Computed values

The reaction [C4H9O3P]H* + RuCp2 → [C4H9O3P]Ru(C5H5)* + CpH (RuCp2 = bis(cyclopentadienyl)ruthenium) at a full inhibitor layer of butylphosphonic acid (bound by BuPO3H2 + OH* → PC4H10O3* + H2O; 0.7 per nm²) on methylated amorphous SiO2 (a model of SiOCH), with 2.8 Si-CH3 and 1.4 OH per nm² (1.45 nm² cell, gas at 10 Pa) was studied in transition-state theory on HSE06-D3(BJ)//r2SCAN+rVV10 (remark: not checked against measurements; one patch of a glass that a learned potential made; the slab may have a lower form; with estimated vibrations), where its activation energy of the reaction from the adsorbed state, from the local Arrhenius slope at 250 °C equals 2.31 eV, its log10 of the rate constant from the adsorbed state in s⁻¹ at 250 °C equals -10.2, its log10 of the backward rate constant (s⁻¹) at 250 °C equals 5.7, its activation energy from the local Arrhenius slope for gaseous product desorption at 250 °C equals 1.00 eV, its log10(k_des/s⁻¹) of the gaseous product at 250 °C equals 8.9 and its log10 of the reaction probability at 250 °C equals -19.4.
The reaction HfCl4 → HfCl3* + Cl* on clean a-Al2O3 surface (A = 1.11 nm², P = 10 Pa) was studied in transition-state theory on rev-vdW-DF2//r2SCAN+rVV10 (remark: this method missed its lab check on sticking probabilities; one patch of a glass that a learned potential made), where its activation energy of the reaction from the adsorbed state, from the local Arrhenius slope at 250 °C equals 0.45 eV, its log10 of the rate constant from the adsorbed state in s⁻¹ at 250 °C equals 7.8, its log10 of the backward rate constant (s⁻¹) at 250 °C equals 6.2 and its base-10 logarithm of the per-site forward rate in s⁻¹ at 250 °C, assuming no reverse reaction equals 4.1.
The reaction O-H* + MoCl5 → O-MoCl4* + HCl at a full inhibitor layer of acetic acid (bound by AcOH + OH* → C2H3O2* + H2O; 6.7 per nm²), less one molecule per cell, on amorphous HfO2 surface with an OH density of 6.7 nm⁻² (A = 1.19 nm², P = 10 Pa) was studied in transition-state theory on optB88-vdW//r2SCAN+rVV10 (remark: not checked against measurements; a surface atom is drawn up, over an unknown barrier; from a constrained structure, not a true saddle; one patch of a glass that a learned potential made; with estimated vibrations), where its activation energy of the reaction from the adsorbed state, from the local Arrhenius slope at 400 °C equals 2.97 eV, its log10 of the rate constant from the adsorbed state in s⁻¹ at 400 °C equals -9.1 and its log10 of the reaction probability at 400 °C equals -17.5.
Within transition-state theory on r2SCAN+rVV10, the reaction Ru(EtCp)(NC4H4) → Ru(EtCp)* + NC4H4* (Ru(EtCp)(NC4H4) = (ethylcyclopentadienyl)(pyrrolyl)ruthenium) at a full inhibitor layer of aniline (bound by aniline → C6H6N* + ½ H2; 1.9 per nm²), less one molecule per cell, on bare Ru(0001) surface (A = 1.57 nm², P = 10 Pa) (remark: not checked against measurements; with estimated vibrations) is found to have an activation energy of the reaction from the adsorbed state, from the local Arrhenius slope at 250 °C of 0.82 eV, a base-10 logarithm of the Arrhenius A factor for reaction from the adsorbed precursor state in s⁻¹ at 250 °C of 13.1, a log10 of the rate constant from the adsorbed state in s⁻¹ at 250 °C of 5.2, a log10 of the backward rate constant (s⁻¹) at 250 °C of 11.2 and a base-10 logarithm of the per-site forward rate in s⁻¹ at 250 °C, assuming no reverse reaction of 4.1.
Within transition-state theory on rev-vdW-DF2//r2SCAN+rVV10, the reaction HfCp(NMe2)3 → C11H22HfN3* + H* (by C-H scission; HfCp(NMe2)3 = (cyclopentadienyl)tris(dimethylamido)hafnium) at a full inhibitor layer of iodoethane (bound by EtI → C2H4* + I* + ½ H2; 2.7 per nm²), less one molecule per cell, on bare W(110) (1.48 nm² cell, gas at 10 Pa) (remark: not checked against measurements; an unconfirmed saddle; the inhibitors move aside, over an unknown barrier; the reference layer relaxed to a lower form; with estimated vibrations) is found to have an activation energy of the reaction from the adsorbed state, from the local Arrhenius slope at 250 °C of 0.68 eV, a log10 of the rate constant from the adsorbed state in s⁻¹ at 250 °C of 6.5, a log10 of the backward rate constant (s⁻¹) at 250 °C of 1.1 and a log10 of the reaction probability at 250 °C of -6.1.
The reaction N-H* + Hf(NMe2)4 → N-Hf(NMe2)3* + HNMe2 (Hf(NMe2)4 = tetrakis(dimethylamido)hafnium) at a full inhibitor layer of 2,2,6,6-tetramethyl-3,5-heptanedione (enol) (bound by Hthd + NH2* → C11H19O2* + NH3; 1.7 per nm²) on a-Si3N4 surface bearing 4.3 NH2 groups and 4.3 NH groups per nm² (A = 1.16 nm², P = 10 Pa) was studied in transition-state theory on ωB97M-V//r2SCAN+rVV10 (remark: not checked against measurements; from a constrained structure, not a true saddle; its edge-sharing tetrahedra may be unusually reactive; one patch of a glass that a learned potential made; the slab has a lower form; with estimated vibrations), where its activation energy of the reaction from the adsorbed state, from the local Arrhenius slope at 250 °C equals 5.91 eV, its log10 of the rate constant from the adsorbed state in s⁻¹ at 250 °C equals -48.4 and its log10 of the reaction probability at 250 °C equals -60.9.
Within transition-state theory on r2SCAN+rVV10, the reaction O-H* + Hf(MeCp)2Me2 → O-Hf(MeCp)2Me* + CH4 (Hf(MeCp)2Me2 = dimethylbis(methylcyclopentadienyl)hafnium) on amorphous WO3 with 4.1 OH per nm² (a model of tungsten's native oxide) (1.46 nm² cell, gas at 10 Pa) (remark: this method missed its lab check on sticking probabilities; one patch of a glass that a learned potential made) is found to have an activation energy of the reaction from the adsorbed state, from the local Arrhenius slope at 250 °C of 0.19 eV, a base-10 logarithm of the Arrhenius A factor for reaction from the adsorbed precursor state in s⁻¹ at 250 °C of 11.9, a log10 of the rate constant from the adsorbed state in s⁻¹ at 250 °C of 10.0, a log10 of the backward rate constant (s⁻¹) at 250 °C of -9.1 and a log10 of the reaction probability at 250 °C of -0.1.
Within transition-state theory on ωB97M-V//r2SCAN+rVV10, the reaction O-H* + Ru(EtCp)(NC4H4) → O-Ru(EtCp)* + pyrrole (Ru(EtCp)(NC4H4) = (ethylcyclopentadienyl)(pyrrolyl)ruthenium) on amorphous Ta2O5 with 4.7 OH per nm² (1.27 nm² cell, gas at 10 Pa) (remark: r2SCAN+rVV10 missed its lab check on sticking probabilities; a lower path may exist; one patch of a glass that a learned potential made; the slab has a lower form) is found to have an activation energy of the reaction from the adsorbed state, from the local Arrhenius slope at 250 °C of 1.45 eV, a log10 of the rate constant from the adsorbed state in s⁻¹ at 250 °C of -1.0, a log10 of the backward rate constant (s⁻¹) at 250 °C of 9.8 and a log10 of the reaction probability at 250 °C of -1.8.
The reaction [C6H6N]* + Hf(OiPr)4 → OiPr* + [C6H6N]Hf(OiPr)3 (Hf(OiPr)4 = tetraisopropoxohafnium) at a full inhibitor layer of aniline (bound by aniline → C6H6N* + ½ H2; 5.4 per nm²) on bare Cu(111) (1.48 nm² cell, gas at 10 Pa) was studied in transition-state theory on rev-vdW-DF2//r2SCAN+rVV10 (remark: not checked against measurements; a surface atom is drawn up, over an unknown barrier; an inhibitor lifts off the surface, over an unknown barrier; an unconfirmed saddle; with estimated vibrations), where its activation energy of the reaction from the adsorbed state, from the local Arrhenius slope at 250 °C equals 1.72 eV, its log10 of the rate constant from the adsorbed state in s⁻¹ at 250 °C equals -4.7, its log10 of the backward rate constant (s⁻¹) at 250 °C equals 8.9 and its log10 of the reaction probability at 250 °C equals -22.4.
Within transition-state theory on optB88-vdW//r2SCAN+rVV10, the reaction MoO2Cl2 → MoO2Cl* + Cl* at a full inhibitor layer of 1,3-dimethylimidazol-2-ylidene (bound by IMe → C5H7N2* + ½ H2; 2.6 per nm²) on bare Mo(110) surface (A = 1.54 nm², P = 10 Pa) (remark: not checked against measurements; an unconfirmed saddle; the inhibitors move aside, over an unknown barrier; with estimated vibrations) is found to have an activation energy of the reaction from the adsorbed state, from the local Arrhenius slope at 400 °C of 0.23 eV, a log10 of the rate constant from the adsorbed state in s⁻¹ at 400 °C of 11.5, a log10 of the backward rate constant (s⁻¹) at 400 °C of -1.2 and a log10 of the reaction probability at 400 °C of 0.0.
Within transition-state theory on ωB97M-V//r2SCAN+rVV10, the reaction Ru(dmbd)(CO)3 → Ru(dmbd)(CO)2* + CO (Ru(dmbd)(CO)3 = tricarbonyl(2,3-dimethylbutadiene)ruthenium) on AlN(0001) with three NH2 and one NH3 per four surface Al atoms (A = 1.00 nm², P = 10 Pa) (remark: r2SCAN+rVV10 missed its lab check on sticking probabilities; a lower path may exist; the polar slab has an unscreened field; the saddle may be that of another motion) is found to have an activation energy of the reaction from the adsorbed state, from the local Arrhenius slope at 250 °C of 1.69 eV, a log10 of the rate constant from the adsorbed state in s⁻¹ at 250 °C of -2.1, a log10 of the backward rate constant (s⁻¹) at 250 °C of 6.0 and a log10 of the reaction probability at 250 °C of -14.3.
Within transition-state theory on r2SCAN+rVV10, the reaction O-H* + HfCl4 → O-HfCl3* + HCl at a full inhibitor layer of 3-hexyne (bound by hexyne + H* → C6H11*; 2.7 per nm²), less one molecule per cell, on amorphous TiO2 with 4.1 OH per nm² (1.46 nm² cell, gas at 10 Pa) (remark: not checked against measurements; an unconfirmed saddle; one patch of a glass that a learned potential made; with estimated vibrations) is found to have an activation energy of the reaction from the adsorbed state, from the local Arrhenius slope at 250 °C of 0.98 eV, a base-10 logarithm of the Arrhenius A factor for reaction from the adsorbed precursor state in s⁻¹ at 250 °C of 13.1, a log10 of the rate constant from the adsorbed state in s⁻¹ at 250 °C of 3.6 and a log10 of the reaction probability at 250 °C of 0.0.